First-principles data

crystal, space group, case, theory, result
intermetallic AlRu7, P2/m, on the lattice of AlCu7, DFT (r2SCAN), nearest-neighbor distance averaged over all atoms 2.537 angstrom; average of the 12 shortest interatomic distances from the Ru site 2.558 angstrom
caesium oxide, -, two-dimensional crystal, DFT (r2SCAN), nearest-neighbor distance averaged over all atoms 2.860 angstrom; z_max − z_min of the atomic positions 3.043 angstrom; lattice parameter along the a axis 4.194 angstrom; average of the 3 shortest interatomic distances from the Cs site 2.860 angstrom
δ-Ni2Al3, -, +4.5% shear strain between [1-100] and [11-20], DFT (r2SCAN), nearest-neighbor distance averaged over all atoms 2.398 angstrom; smallest first-neighbour distance of nickel 2.381 angstrom; largest Ni–ligand distance in the first coordination shell 2.764 angstrom
calcium tetraborate, Cmcm, "+3.6% biaxial strain in the (001) plane, other dimensions held", DFT (r2SCAN), nearest-neighbor distance averaged over all atoms 1.529 angstrom; smallest first-neighbour distance of boron 1.398 angstrom; largest B–ligand distance in the first coordination shell 1.814 angstrom
vanadium titanium arsenide VTiAs2, Pmc21, on the lattice of VCrAs2, DFT (r2SCAN), nearest-neighbor distance averaged over all atoms 2.405 angstrom; average of the 10 shortest interatomic distances from the Ti site 2.677 angstrom
Ga2CdSiO6, P-6m2, on the lattice of ZnGa2SiO6, r2SCAN+D3(BJ), nearest-neighbor distance averaged over all atoms 1.812 angstrom; average of the 3 shortest interatomic distances from the Cd site 1.805 angstrom
intermetallic MnAu4Cd3, I4/mmm, on the lattice of MnAu4Zn3, DFT-PBEsol, nearest-neighbor distance averaged over all atoms 2.695 angstrom; average distance from the Cd site to its first coordination shell 2.861 angstrom
MgGeP2, I-42d, "+3% biaxial strain in the (001) plane, other dimensions held", hybrid DFT (HSE06), nearest-neighbor distance averaged over all atoms 2.425 angstrom; smallest first-neighbour distance of germanium 2.365 angstrom; largest Ge–ligand distance in the first coordination shell 2.365 angstrom
FeRh2S4, P-1, "+2% uniaxial strain along [001], other dimensions held", DFT-PBEsol, nearest-neighbor distance averaged over all atoms 2.305 angstrom; smallest first-neighbour distance of sulfur 2.304 angstrom; largest S–ligand distance in the first coordination shell 2.489 angstrom
In6AsSb5, Pmm2, -, DFT (r2SCAN), nearest-neighbor distance averaged over all atoms 2.777 angstrom; lattice parameter along the a axis 4.586 angstrom; unit-cell parameter b 13.79 angstrom; unit-cell parameter c 6.471 angstrom; average of the 4 shortest interatomic distances from the In site 2.810 angstrom
germanium tetrafluoride, C2/c, "+3% biaxial strain in the (010) plane, other dimensions held", HSE06+D3, nearest-neighbor distance averaged over all atoms 1.691 angstrom; smallest first-neighbour distance of fluorine 1.690 angstrom; largest F–ligand distance in the first coordination shell 1.691 angstrom
intermetallic MnFe5CoNi, Immm, "+3% biaxial strain in the (001) plane, other dimensions held", DFT-PBEsol, nearest-neighbor distance averaged over all atoms 2.473 angstrom; smallest first-neighbour distance of iron 2.473 angstrom; largest Fe–ligand distance in the first coordination shell 2.473 angstrom
zinc mercury selenide Zn2HgSe3, P1, on the lattice of Zn2HgS3, hybrid DFT (HSE06), nearest-neighbor distance averaged over all atoms 2.411 angstrom; average distance from the Se site to its first coordination shell 2.452 angstrom
intermetallic CoSn4, P4/nbm, "+1% biaxial strain in the (001) plane, other dimensions held", DFT-PBEsol, nearest-neighbor distance averaged over all atoms 2.684 angstrom; smallest first-neighbour distance of cobalt 2.684 angstrom; largest Co–ligand distance in the first coordination shell 2.684 angstrom
W2ZnY2Pb2O12, R-3, "+1% biaxial strain in the (0001) plane, other dimensions held", DFT (r2SCAN), nearest-neighbor distance averaged over all atoms 2.041 angstrom; smallest first-neighbour distance of lead 2.539 angstrom; largest Pb–ligand distance in the first coordination shell 2.563 angstrom
Cu5In2Sn, I4/mmm, on the lattice of Ag5In2Sn, DFT (r2SCAN), nearest-neighbor distance averaged over all atoms 2.967 angstrom; average of the 10 shortest interatomic distances from the Cu site 2.986 angstrom
Pd2AlSn, P21/c, "-2.4% uniaxial strain along [001], other dimensions held", DFT (r2SCAN), nearest-neighbor distance averaged over all atoms 2.540 angstrom; smallest first-neighbour distance of aluminum 2.494 angstrom; largest Al–ligand distance in the first coordination shell 3.018 angstrom
Rb2AsGeH, P21/m, on the lattice of Rb2AsSnH, DFT (r2SCAN), nearest-neighbor distance averaged over all atoms 2.373 angstrom; average distance from the Ge site to its first coordination shell 1.647 angstrom
hafnium niobium carbide Hf4Nb3C6, R-3m, on the lattice of Al4Nb3C6, DFT (r2SCAN), nearest-neighbor distance averaged over all atoms 2.077 angstrom; average distance from the Hf site to its first coordination shell 2.035 angstrom
intermetallic VPd2, Immm, "+2% biaxial strain in the (010) plane, other dimensions held", DFT (r2SCAN), nearest-neighbor distance averaged over all atoms 2.705 angstrom; smallest first-neighbour distance of palladium 2.705 angstrom; largest Pd–ligand distance in the first coordination shell 2.854 angstrom
monoclinic silver carbonate, -, "+1.5% uniaxial strain along [100], other dimensions held", DFT (r2SCAN), nearest-neighbor distance averaged over all atoms 1.601 angstrom; smallest first-neighbour distance of carbon 1.289 angstrom; largest C–ligand distance in the first coordination shell 1.303 angstrom
barium strontium zirconium sulfide BaSrZrS4, P21/m, on the lattice of BaSrTiS4, hybrid DFT (HSE06), nearest-neighbor distance averaged over all atoms 2.559 angstrom; average of the 4 shortest interatomic distances from the Zr site 2.368 angstrom
nickel chromium antimonide NiCrSb2, P63/mmc, on the lattice of NiWSb2, DFT (r2SCAN), nearest-neighbor distance averaged over all atoms 2.603 angstrom; average of the 8 shortest interatomic distances from the Cr site 2.839 angstrom
SnZrSe2Te2, P2/m, on the lattice of TiSnSe2Te2, rVV10, nearest-neighbor distance averaged over all atoms 2.808 angstrom; average of the 6 shortest interatomic distances from the Zr site 2.773 angstrom